DFT (PBEsol) gives KRuO3 in R-3m a bulk modulus B_0 of 71 GPa.
r2SCAN meta-GGA predicts that Co₃CuNi₄ in P2/m, monoclinic has a magnetic moment of 1.0 μB per atom.
TASK predicts that HfW2O8 in P-3m1 has a calculated VBM–CBM gap of 4.9 eV.
HSE06 hybrid DFT predicts that the (100) surface of LaAgGa2Al in I-4m2 (8.5 Å film) has a work function of 3.7 eV.
DFT-LDA predicts that Sb substituting for Se in a sheet of ZrSn2Se6 (1 in 24) (remark: doubtful) has a work function of 5.7 eV.
DFT (PBEsol) gives the (100) surface of MnAu₂Ag in I4̄m2, tetragonal (film thickness 6.0 Å) an average DOS within approximately ±0.2 eV of the Fermi level of 0.490 states/eV per atom and a largest on-site spin moment of 4.238 μ_B.
r2SCAN meta-GGA gives Pd₈AuZn₂ in C2/m, monoclinic a minimum nearest-neighbour distance of 2.630 angstrom.
HSE06 hybrid DFT predicts that the (101̄0) surface of Rb₂LiTiCl₆ in P3̄m1, trigonal (film thickness 12.1 Å) has an ionization potential of 5.3 eV.
PET-OMat-S (machine-learned potential) gives CoNiZn₂ in Fm3̄m, cubic a lowest Γ-point phonon frequency excluding acoustic modes (imaginary reported as negative) of 191.3 cm⁻¹.
HSE06 hybrid DFT gives substitutional indium on the cadmium site in MgCdZn₄S₆ in R3m, rhombohedral (substitution level 1/4) a calculated largest energy gap near the Fermi level of 2.185 eV and a calculated gap between the highest occupied and lowest unoccupied levels of 0.000 eV.
r2SCAN+SOC predicts that a neutral tantalum-on-molybdenum antisite (site 5 of 5) in TaWMo₁₄ in P4/mmm, tetragonal (32-atom supercell, referenced to the pure elements) (remark: doubtful: it includes the strain energy of another functional's geometry) has an energy of formation of -0.4 eV.
optPBE-vdW predicts that a (110)-oriented slab of Y₃Au₂Zn (around 13 angstroms thick, outermost gold swapped out for silver) has a work function of 3.6 eV.
DFT (PBEsol) predicts that substitutional mercury on the aluminum site (site 6 of 6) in Al₈P₇As in Amm2, orthorhombic (substitution level 1/16) (remark: doubtful) has a net magnetic moment of the simulation cell (spin only) of 0.084 μ_B and a largest on-site spin moment of 0.019 μ_B.
r2SCAN+rVV10 predicts that substitutional antimony on the germanium site (site 1 of 2) in Al₂Ge₂O₇ in P2₁/m, monoclinic (substitution level 1/8) has a calculated largest energy gap near the Fermi level of 1.914 eV and a calculated gap between the highest occupied and lowest unoccupied levels of 0.673 eV.
optPBE-vdW predicts that the (112̄0) surface of TaNiGa in P6̄m2, hexagonal (film thickness 10.3 Å) has an average DOS within approximately ±0.2 eV of the Fermi level of 0.828 states/eV per atom.
DFT (PBEsol) gives a neutral Hf vacancy in HfZrMoZn in F-43m (32-atom cell, from the pure elements) an energy of formation of 3.5 eV.